First-principles data

BaAu2P (space group I-4m2) was studied in r²SCAN+rVV10, where its states at the Fermi level per eV per atom of its element (Ba 5d) equals 0.51, its states at the Fermi level per eV per atom of its element (Au 5d) equals 0.088 and its states at the Fermi level per eV per atom of its element (P 3p) equals 0.40.
Sr2Pt4GaSi3 (space group P-4m2) was studied in r2SCAN, where its states at the Fermi level per eV per atom of its element (Sr 4d) equals 0.51, its states at the Fermi level per eV per atom of its element (Pt 5d) equals 0.33, its states at the Fermi level per eV per atom of its element (Ga 4s) equals 0.043, its states at the Fermi level per eV per atom of its element (Ga 4p) equals 0.49 and its states at the Fermi level per eV per atom of its element (Si 3p) equals 0.49.
Within r2SCAN, Sr2RhCu3Ge4 (space group P-4m2) is found to have a states at the Fermi level per eV per atom of its element (Sr 4d) of 0.41, a states at the Fermi level per eV per atom of its element (Rh 4d) of 0.94, a states at the Fermi level per eV per atom of its element (Cu 3d) of 0.14, a states at the Fermi level per eV per atom of its element (Ge 4s) of 0.056 and a states at the Fermi level per eV per atom of its element (Ge 4p) of 0.48.
FeNi5As (space group P4/mmm) was studied in r2SCAN, where its states at the Fermi level per eV per atom of its element (Fe 3d) equals 0.15, its states at the Fermi level per eV per atom of its element (Ni 3d) equals 0.31, its states at the Fermi level per eV per atom of its element (As 4s) equals 0.027 and its states at the Fermi level per eV per atom of its element (As 4p) equals 0.20.
Within r2SCAN, NbFeRuIr (space group Pmmm) is found to have a states at the Fermi level per eV per atom of its element (Nb 4d) of 0.36, a states at the Fermi level per eV per atom of its element (Fe 3d) of 0.77, a states at the Fermi level per eV per atom of its element (Ru 4d) of 0.57 and a states at the Fermi level per eV per atom of its element (Ir 5d) of 0.34.
Ca4AuInPb2 (space group R-3m) was studied in r2SCAN, where its states at the Fermi level per eV per atom of its element (Ca 3d) equals 0.094, its states at the Fermi level per eV per atom of its element (Au 5d) equals 0.007, its states at the Fermi level per eV per atom of its element (In 5s) equals 0.030, its states at the Fermi level per eV per atom of its element (In 5p) equals 0.19, its states at the Fermi level per eV per atom of its element (Pb 6s) equals 0.012 and its states at the Fermi level per eV per atom of its element (Pb 6p) equals 0.091.
Within r2SCAN, Ca2Mg3Ir (space group P63/mmc) is found to have a states at the Fermi level per eV per atom of its element (Ca 3d) of 0.68 and a states at the Fermi level per eV per atom of its element (Ir 5d) of 0.68.
LaBi3 (space group Cmcm) was studied in r²SCAN+rVV10, where its states at the Fermi level per eV per atom of its element (La 5d) equals 0.57, its states at the Fermi level per eV per atom of its element (La 4f) equals 0.095, its states at the Fermi level per eV per atom of its element (Bi 6s) equals 0.044 and its states at the Fermi level per eV per atom of its element (Bi 6p) equals 0.43.
Within r²SCAN+rVV10, AuSn4As2 (space group P-1) is found to have a states at the Fermi level per eV per atom of its element (Au 5d) of 0.088, a states at the Fermi level per eV per atom of its element (Sn 5s) of 0.094, a states at the Fermi level per eV per atom of its element (Sn 5p) of 0.37, a states at the Fermi level per eV per atom of its element (As 4s) of 0.043 and a states at the Fermi level per eV per atom of its element (As 4p) of 0.27.
Within r2SCAN, TaNb4Sn (space group C2/m) is found to have a states at the Fermi level per eV per atom of its element (Ta 5d) of 0.74, a states at the Fermi level per eV per atom of its element (Nb 4d) of 1.13, a states at the Fermi level per eV per atom of its element (Sn 5s) of 0.043 and a states at the Fermi level per eV per atom of its element (Sn 5p) of 0.19.
Within r2SCAN, Ti2V3Si4 (space group P21/c) is found to have a states at the Fermi level per eV per atom of its element (Ti 3d) of 0.58, a states at the Fermi level per eV per atom of its element (V 3d) of 0.81 and a states at the Fermi level per eV per atom of its element (Si 3p) of 0.059.
Within r2SCAN, LaPd2Zn2 (space group C2/m) is found to have a states at the Fermi level per eV per atom of its element (La 5d) of 1.10, a states at the Fermi level per eV per atom of its element (La 4f) of 0.11, a states at the Fermi level per eV per atom of its element (Pd 4d) of 0.17 and a states at the Fermi level per eV per atom of its element (Zn 3d) of 0.009.
Within r2SCAN, Ir2Al8Ge (space group C2/m) is found to have a states at the Fermi level per eV per atom of its element (Ir 5d) of 0.19, a states at the Fermi level per eV per atom of its element (Al 3p) of 0.18, a states at the Fermi level per eV per atom of its element (Ge 4s) of 0.067 and a states at the Fermi level per eV per atom of its element (Ge 4p) of 0.28.
CaPt3Si2 (space group C2/m) was studied in r2SCAN, where its states at the Fermi level per eV per atom of its element (Ca 3d) equals 0.24, its states at the Fermi level per eV per atom of its element (Pt 5d) equals 0.27 and its states at the Fermi level per eV per atom of its element (Si 3p) equals 0.33.
Within r2SCAN, Ho6Co2Ga (space group Immm) is found to have a states at the Fermi level per eV per atom of its element (Ho 5d) of 0.57, a states at the Fermi level per eV per atom of its element (Co 3d) of 0.71, a states at the Fermi level per eV per atom of its element (Ga 4s) of 0.026 and a states at the Fermi level per eV per atom of its element (Ga 4p) of 0.26.
MgMoB4 (space group Immm) was studied in r2SCAN, where its states at the Fermi level per eV per atom of its element (Mo 4d) equals 0.85 and its states at the Fermi level per eV per atom of its element (B 2p) equals 0.10.
Within r2SCAN, CaMg14Zr (space group P4/mmm) is found to have a states at the Fermi level per eV per atom of its element (Ca 3d) of 0.84 and a states at the Fermi level per eV per atom of its element (Zr 4d) of 2.24.
Sc5Mg2Hf (space group I4/mmm) was studied in r2SCAN, where its states at the Fermi level per eV per atom of its element (Sc 3d) equals 0.83 and its states at the Fermi level per eV per atom of its element (Hf 5d) equals 1.19.
Sc5Rh6Sn (space group Cmmm) was studied in r2SCAN, where its states at the Fermi level per eV per atom of its element (Sc 3d) equals 0.24, its states at the Fermi level per eV per atom of its element (Rh 4d) equals 0.41, its states at the Fermi level per eV per atom of its element (Sn 5s) equals 0.035 and its states at the Fermi level per eV per atom of its element (Sn 5p) equals 0.47.
Within r2SCAN, CaPdAs (space group I41md) is found to have a states at the Fermi level per eV per atom of its element (Ca 3d) of 0.15, a states at the Fermi level per eV per atom of its element (Pd 4d) of 0.27, a states at the Fermi level per eV per atom of its element (As 4s) of 0.019 and a states at the Fermi level per eV per atom of its element (As 4p) of 0.44.
Within r2SCAN, La4Zn2O (space group I4/mmm) is found to have a states at the Fermi level per eV per atom of its element (La 5d) of 0.49, a states at the Fermi level per eV per atom of its element (La 4f) of 0.077, a states at the Fermi level per eV per atom of its element (Zn 3d) of 0.007 and a states at the Fermi level per eV per atom of its element (O 2p) of 0.012.
Sc2Sn (space group Pnma) was studied in r2SCAN, where its states at the Fermi level per eV per atom of its element (Sc 3d) equals 0.92, its states at the Fermi level per eV per atom of its element (Sn 5s) equals 0.006 and its states at the Fermi level per eV per atom of its element (Sn 5p) equals 0.10.
Ba2SrAlGe2 (space group Ibam) was studied in r2SCAN, where its states at the Fermi level per eV per atom of its element (Ba 5d) equals 0.46, its states at the Fermi level per eV per atom of its element (Sr 4d) equals 0.35, its states at the Fermi level per eV per atom of its element (Al 3p) equals 0.11, its states at the Fermi level per eV per atom of its element (Ge 4s) equals 0.013 and its states at the Fermi level per eV per atom of its element (Ge 4p) equals 0.095.
Within r2SCAN, YIn2Sn2 (space group Cmcm) is found to have a states at the Fermi level per eV per atom of its element (Y 4d) of 0.56, a states at the Fermi level per eV per atom of its element (In 5s) of 0.17, a states at the Fermi level per eV per atom of its element (In 5p) of 0.28, a states at the Fermi level per eV per atom of its element (Sn 5s) of 0.055 and a states at the Fermi level per eV per atom of its element (Sn 5p) of 0.37.
Y2Cr4Al3C3 (space group C2/c) was studied in r2SCAN, where its states at the Fermi level per eV per atom of its element (Y 4d) equals 0.29, its states at the Fermi level per eV per atom of its element (Cr 3d) equals 0.73, its states at the Fermi level per eV per atom of its element (Al 3p) equals 0.18 and its states at the Fermi level per eV per atom of its element (C 2p) equals 0.16.
Within r2SCAN, Mo2MnFe5B2 (space group P4/mbm) is found to have a states at the Fermi level per eV per atom of its element (Mo 4d) of 0.74, a states at the Fermi level per eV per atom of its element (Mn 3d) of 0.72, a states at the Fermi level per eV per atom of its element (Fe 3d) of 0.87 and a states at the Fermi level per eV per atom of its element (B 2p) of 0.12.
Within r2SCAN, Li2AuIn (space group F-43m) is found to have a states at the Fermi level per eV per atom of its element (Au 5d) of 0.087, a states at the Fermi level per eV per atom of its element (In 5s) of 0.060 and a states at the Fermi level per eV per atom of its element (In 5p) of 0.76.
Within r2SCAN, Ni4PtZn3 (space group Pmma) is found to have a states at the Fermi level per eV per atom of its element (Ni 3d) of 0.95, a states at the Fermi level per eV per atom of its element (Pt 5d) of 0.80 and a states at the Fermi level per eV per atom of its element (Zn 3d) of 0.011.
Within r2SCAN, LiSr2Pt4Ge3 (space group P-4m2) is found to have a states at the Fermi level per eV per atom of its element (Sr 4d) of 0.39, a states at the Fermi level per eV per atom of its element (Pt 5d) of 0.38, a states at the Fermi level per eV per atom of its element (Ge 4s) of 0.050 and a states at the Fermi level per eV per atom of its element (Ge 4p) of 0.58.
Within r2SCAN, Ti3Mo2Au (space group P4/mmm) is found to have a states at the Fermi level per eV per atom of its element (Ti 3d) of 0.80, a states at the Fermi level per eV per atom of its element (Mo 4d) of 1.02 and a states at the Fermi level per eV per atom of its element (Au 5d) of 0.11.
Within r2SCAN, antiperovskite Ca3AuN is found to have a states at the Fermi level per eV per atom of its element (Ca 3d) of 0.35, a states at the Fermi level per eV per atom of its element (Au 5d) of 0.025 and a states at the Fermi level per eV per atom of its element (N 2p) of 0.15.
CuPt-ordered In0.5Ga0.5Sb (space group R3m) was studied in r²SCAN+rVV10, where its states at the Fermi level per eV per atom of its element (In 5s) equals 0.00, its states at the Fermi level per eV per atom of its element (In 5p) equals 0.001, its states at the Fermi level per eV per atom of its element (Ga 4s) equals 0.00, its states at the Fermi level per eV per atom of its element (Ga 4p) equals 0.001, its states at the Fermi level per eV per atom of its element (Sb 5s) equals 0.00 and its states at the Fermi level per eV per atom of its element (Sb 5p) equals 0.005.